First-principles data

At the SCAN+rVV10 level, BaB2O3F2 [P31m, no. 157] (same cell size and shape as PbB2O3F2) shows a hole effective mass (harmonic mean over directions) of 1.863 mₑ.

At the MACE-MPA-0 (machine-learned potential) level, Sr3Mg2Sb4 [C2/m] shows a volume of 32 Å3/atom.

According to HSEsol, Sc2Ni9Ga [P4/mmm] (+2.4% biaxial strain in the (001) plane) has a net magnetic moment μ of 0.2 Bohr magnetons per atom.

At the sX-LDA level, IrPb2 [Fm-3m, no. 225] shows a volume of 23 Å3/atom.

At the DFT (PBEsol) level, Pb4SSe2Te [P4mm, no. 99] shows a minimum optical phonon frequency ω_min at the Γ point (imaginary modes negative) of -44.48 cm-1.

According to hybrid DFT (HSE06), Ta3WTi2C6 [P-3m1, no. 164] (-1% strain applied along the [11-20] axis) has a volume of 10 Å3/atom.

According to DFT (r2SCAN), AgBC4N4 [P-43m, no. 215] (-1.6% equibiaxial strain in (001)) has a median optical excitation energy of 8.194 eV, an E_strain of 0.338 meV atom⁻¹ and a mean biaxial stress (tension positive) of -0.138 GPa.

According to hybrid DFT (HSE06), CaGa4O7 [C2/c, no. 15] (uniaxial ε_[010] = +1.5%, ε_⊥ = 0) has a calculated lowest direct bandgap of 4.337 eV.

According to DFT (PBEsol), CoAu2In [Pmmm, no. 47] has a calculated density of 14.77 g/cm³, a ⟨d_NN⟩ of 2.797 Å, a unit-cell parameter a of 3.952 Å, a lattice parameter b of 3.958 Å, a c-axis lattice parameter of 4.080 Å and a mean distance between the cobalt site and the 12 closest atoms of 2.826 Å.

At the vdW-DF2 level, Zr2PtIr3Si4 [P-4m2] (on the lattice of Zr2PtNi3Si4) shows a density of states within about 0.2 eV of the Fermi energy of 0.455 states/eV per atom.

At the DFT (r2SCAN) level, MgTiTe2 [P6_3/mmc, no. 194] shows a bulk elastic modulus of 65 GPa.

At the hybrid DFT (HSE06) level, Lu3PBi2 [P-3m1, no. 164] (-0.75% equibiaxial strain in (0001)) shows a density of states within about 0.2 eV of the Fermi energy of 0.156 states/eV per atom.

According to DFT (PBEsol), Mg2SnSiN4 [I-4] (-3% biaxial strain in the (001) plane) has a volume of 12 Å3/atom.

At the PET-OMAD-S+D3(BJ) (machine-learned potential) level, C8H6I4 [P-1, no. 2] (external pressure of 4.5 GPa) shows a volume of 13 Å3/atom.

According to MACE-MPA-0 (machine-learned potential), MgTaCo2 [Fm-3m, no. 225] has a longitudinal acoustic velocity (polycrystalline average) of 5.290 km s⁻¹, a v_t (polycrystal) of 2.754 km s⁻¹ and a Debye temperature Θ_D from the average sound velocity of 382.6 K.

At the HSE06@PBE level, an atomically thin sheet of Sb4SSeTe4 (uniaxial strain ε_xx = -1%, x ∥ shortest lattice vector) (remark: doubtful) shows an electron affinity (EA) of 3.9 eV.

At the SCAN level, Bi2Si3Se9 [P6_3/m, no. 176] (remark: doubtful: it includes the strain energy of another functional's geometry) shows an E_form of -0.3 eV atom⁻¹.

At the MACE-MPA-0 (machine-learned potential) level, Ti3Rh5Al4 [Pmm2, no. 25] shows an E_form of -0.8 eV atom⁻¹.

At the hybrid DFT (HSE06) level, Sc3CoRh2Pt6 [C2/m, no. 12] (-2.4% equibiaxial strain in (001)) shows a volume of 15 Å3/atom.

At the hybrid DFT (HSE06) level, CaLaMn4As4 [P4/mmm, no. 123] (remark: without LO-TO splitting) shows a top zone-centre optical mode of 230 cm-1.

According to HSE06+D3, CO2 [Pbcn, no. 60] (external pressure of 2 GPa) has a longest C–neighbour distance in the first coordination sphere of 1.161 Å.

According to DFT (r2SCAN), Ti2Al3Co3 [R-3m, no. 166] (remark: doubtful: the average over energy may be far from the value at the Fermi level itself, and can even change the other way) has a density of states within about 0.4 eV of the Fermi energy of 0.617 states/eV per atom.

At the DFT (PBEsol) level, Y4SeS3 [Cmmm] shows a volume of 21 Å3/atom.

At the hybrid DFT (HSE06) level, tetragonal MnRh2Sb shows a volume of 15 Å3/atom.